{"formula": "TiB2", "sg": "P6/mmm, no. 191", "case": "oxygen interstitial migration, rate-limiting transition state for 3D diffusion, O adjacent to 2 B", "xc": "r²SCAN", "remark": "rough, from a coarse k-mesh", "defect relaxation volume [Å3]": 12.9}
{"formula": "2H-AlN", "case": "vacant aluminum site paired with magnesium on the aluminum site, minimum-energy configuration at every charge state", "xc": "DD-r2SCAN", "remark": "the spin is unsure; not checked against measurements", "relaxation volume (charge state -1, electron reservoir at the VBM) [Å3]": 9.2, "relaxation volume for q = -1, EF at the CBM [Å3]": 2.2, "rate of change of the formation energy with equibiaxial tensile strain in (001), charge -1, Fermi level at the top of the valence band [meV/%]": -313, "rate of change of the formation energy with uniaxial-stress tensile strain along [100], q = -1, Fermi energy at the valence band edge, lowest value over orientations [meV/%]": -116, "maximum strain derivative of the defect formation energy over orientations, uniaxial tension along [100], charge state -1, Fermi level at the VBM [meV/%]": -109}
{"formula": "bixbyite In2O3", "sg": "Ia-3", "case": "Cu on In's site, in its lowest form at each charge", "xc": "HSE06", "remark": "the spin is unsure; not checked against measurements", "relaxation volume (charge state +1, electron reservoir at the VBM) [Å3]": -6.4, "relaxation volume for q = +1, EF at the CBM [Å3]": -0.5}
{"formula": "hcp Ru", "sg": "P63/mmc", "case": "Ni on Ru's site", "xc": "PBEsol", "remark": "this method missed its lab check", "defect relaxation volume [Å3]": -2.4, "formation energy sensitivity to equibiaxial tensile strain in the (001) plane, ∂E_form/∂ε [meV/%]": 75, "formation energy change per unit tensile strain under [100] uniaxial stress [meV/%]": 28}